Calculated properties

PBEsol ΔSCF on r²SCAN geometries run on amorphous Al2O3 layer between (001)-oriented TiN electrodes with an additional 5.2 oxygen atoms per square nanometre, mean line of the regular Al atoms 3 to 5.5 Å from the metal in the amorphous Al2O3 in a stack (remark: one small model of the interface; the stack has a lower, rebuilt form; the oxide's binding energies are probably too high) finished: core-level Al 2p binding energy (from the Fermi level, calibrated to one measured line) = 74.41 eV
r²SCAN ΔSCF run on Mo(110)–amorphous Al2O3–Mo(110) junction with O added at an areal density of 6.2 nm⁻², Al atom (bonded to 5 O at 1.77 to 1.97 Å; 5.0 Å into the amorphous Al2O3 from the electrode's outer plane) in a stack (remark: atoms' shifts narrowly missed their lab check; one small model of the interface; the stack has a lower, rebuilt form; the oxide's binding energies are probably too high) finished: core-level Al 2p binding energy (from the Fermi level, calibrated to one measured line) = 75.81 eV
HSE06 ΔSCF run on Al0.25Ga0.75N(0001) with an overlayer of Al2O3, mean line of the regular Al atoms inside the Al0.25Ga0.75N in a stack (remark: one small model of the interface; the glass has partly ordered) finished: core-level Al 2p binding energy (from the valence band maximum of Al0.25Ga0.75N, calibrated to one measured line) = 71.44 eV
LAK ΔSCF on r²SCAN geometries run on Ti3AlC(001)/a-HfO2/Ti3AlC(001) stack, Al atom (bonded to 1 O at 1.83 Å and 6 Ti at 2.71 to 3.16 Å; in the electrode's outer plane) in a stack (remark: atoms' shifts narrowly missed their lab check; one small model of the interface; the stack's own moments are left out) finished: core-level Al 2p binding energy (from the Fermi level, calibrated to one measured line) = 72.68 eV
r²SCAN ΔSCF run on MIM structure with a monoclinic HfO2(010) dielectric, TiN(001) electrodes and 7.5 × 10¹⁴ cm⁻² of excess O, added Al atom (bonded to 1 O at 1.85 Å and 5 N at 1.95 to 2.28 Å; in the electrode's outer plane) at Al on N's site (in the electrode's outer plane) in a stack (remark: atoms' shifts narrowly missed their lab check; one small model of the interface; includes a wider rearrangement of the stack; atoms move off their sites; the oxide's binding energies are probably too high) finished: core-level Al 2p binding energy (from the Fermi level, calibrated to one measured line) = 74.57 eV
r²SCAN ΔSCF run on W(110)–amorphous Al2O3–W(110) junction with O added at an areal density of 6.2 nm⁻², Al atom (bonded to 4 O at 1.69 to 1.81 Å; 5.4 Å into the amorphous Al2O3 from the electrode's outer plane) in a stack (remark: atoms' shifts narrowly missed their lab check; one small model of the interface; the stack has a lower, rebuilt form; the oxide's binding energies are probably too high) finished: core-level Al 2p binding energy (from the Fermi level, calibrated to one measured line) = 74.99 eV
r²SCAN ΔSCF run on amorphous Al2O3 between Ru(0001) electrodes, Al atom (bonded to 3 O at 1.77 to 1.85 Å and 2 Ru at 2.52 to 2.92 Å; 2.3 Å into the amorphous Al2O3 from the electrode's outer plane) in a stack (remark: atoms' shifts narrowly missed their lab check; one small model of the interface; the stack has a lower, rebuilt form; the oxide's binding energies are probably too high) finished: core-level Al 2p binding energy (from the Fermi level, calibrated to one measured line) = 73.73 eV
PBEsol ΔSCF on HSE06 geometries run on Al-doped HfO2/SiO2 on Si(001), Al atom (bonded to 4 O at 1.70 to 1.85 Å; 0.6 Å into the amorphous HfO2 from the SiO2/HfO2 interface nearest the channel's upper face) in a stack (remark: atoms' shifts narrowly missed their lab check; one small model of the interface; a final state kept from drawing electrons into an empty level) finished: core-level Al 2p binding energy (from the valence band maximum of Si, calibrated to one measured line) = 75.61 eV
PBEsol ΔSCF on HSE06 geometries run on GaN(0001) with an overlayer of Al2O3, mean line of the regular Al atoms inside the amorphous Al2O3 in a stack (remark: one small model of the interface; the glass has partly ordered) finished: core-level Al 2p binding energy (from the valence band maximum of GaN, calibrated to one measured line) = 73.71 eV
r²SCAN ΔSCF run on a-HfO2/a-SiO2 capacitor with TiN(001) top and bottom electrodes and an extra 1.7 O atoms per nm², added Al atom (bonded to 1 O at 1.86 Å and 5 N at 2.02 to 2.10 Å; in the electrode's outer plane against the amorphous HfO2) at Al on Ti's site (in the electrode's outer plane against the amorphous HfO2) in a stack (remark: atoms' shifts narrowly missed their lab check; one small model of the interface; the oxide's binding energies are probably too high) finished: core-level Al 2p binding energy (from the Fermi level, calibrated to one measured line) = 74.67 eV
PBEsol ΔSCF on HSE06 geometries run on pseudomorphic Al0.5Ga0.5N/GaN(0001), mean line of the regular Al atoms inside the Al0.5Ga0.5N in a stack (remark: one small model of the interface; the alloy is an ordered stand-in) finished: core-level Al 2p binding energy (from the valence band maximum of GaN, calibrated to one measured line) = 72.52 eV
HSE06 ΔSCF run on pseudomorphic Al0.25Ga0.75As/GaAs(001), mean line of the regular Al atoms inside the Al0.25Ga0.75As in a stack (remark: one small model of the interface; the alloy is an ordered stand-in) finished: core-level Al 2p binding energy (from the valence band maximum of GaAs, calibrated to one measured line) = 73.13 eV
PBEsol ΔSCF on r²SCAN geometries run on metal-insulator-metal structure with Pt(111) electrodes and an amorphous Al2O3 dielectric, Al atom (bonded to 5 O at 1.81 to 2.02 Å; 3.9 Å into the amorphous Al2O3 from the electrode's outer plane) in a stack (remark: atoms' shifts narrowly missed their lab check; one small model of the interface; the oxide's binding energies are probably too high) finished: core-level Al 2p binding energy (from the Fermi level, calibrated to one measured line) = 74.20 eV
PBEsol ΔSCF on HSE06 geometries run on Al0.25Ga0.75N capped with Si3N4 on its polar surfaces, mean line of the regular Al atoms inside the Al0.25Ga0.75N in a stack (remark: one small model of the interface) finished: core-level Al 2p binding energy (from the valence band maximum of Al0.25Ga0.75N, calibrated to one measured line) = 72.27 eV